Computed values

At the DFT-PBE level, the L12 AuCu3 (111) surface (4.4 Å slab) shows a surface energy of 1.08 J/m2.
According to DFT-r2SCAN, the (11-20) surface of Al2PAs (P3m1) (9.8 Å film) has an electron affinity of 3.81 eV.
As measured, undoped ZnAl2Se4 (I-4) has a band gap of 3.5 eV (single crystal, 298 K). At the PBEsol0 level, an As-on-Se substitution (next to 3 Al) in ZnAl2Se4 (Ama2) (x_As = 12.5%) shows a calculated widest gap near the Fermi level of 1.338 eV and a calculated gap between filled and empty levels of 0.000 eV.
At the DFT-PBEsol level, a two-dimensional crystal of Zn3Pb2SiCl18 shows a calculated band gap of 1.52 eV.
According to DFT-PBE, a neutral vacant Te site (site 2 of 3) in ordered Sn0.25Ge0.75Te (Cm) (24-atom supercell) has a calculated gap between filled and empty levels of 0.000 eV.
At the PET-MAD-S 1.6 (machine-learned potential) level, Cu4BiAs2PS4 (Pm) shows a formation energy of -0.24 eV/atom.
At the Stillinger-Weber (force field) level, ZnCdSeTe (Cm) shows a volume of 28.0 Å³/atom.
At the DFT-PBE level, Ni3RuSi8 (Pm-3m) shows a formation energy of -0.38 eV/atom.